First-principles data

## Ca₂GeP₂ (#36)
PBEsol results
remark: without LO-TO splitting
highest Γ-point phonon frequency: 330 1/cm

## Ca₂MnI₆ (#148)
rVV10 results
remark: without LO-TO splitting
highest Γ-point phonon frequency: 195 1/cm

## AlAsO₄ (aluminum orthoarsenate) (#4)
SevenNet-l3i5 (machine-learned potential) results
remark: without LO-TO splitting
highest Γ-point phonon frequency: 1046 1/cm

## Ag₄Al₅ (#2)
PET-MAD-S 1.6 (machine-learned potential) results
remark: without LO-TO splitting
highest Γ-point phonon frequency: 300 1/cm

## NaLiCuF₆ (#149)
SevenNet-0 (machine-learned potential) results
remark: without LO-TO splitting
highest Γ-point phonon frequency: 442 1/cm

## Pt₂PdGe₄ (#166)
PBEsol results
remark: without LO-TO splitting
highest Γ-point phonon frequency: 223 1/cm

## Sc4HfCu5 (P4/mmm)
PET-OMAD-S (machine-learned potential) results
remark: without LO-TO splitting
highest Γ-point phonon frequency: 230 1/cm

## LiLuTe₂ (#164)
PBEsol results
remark: without LO-TO splitting
highest Γ-point phonon frequency: 283 1/cm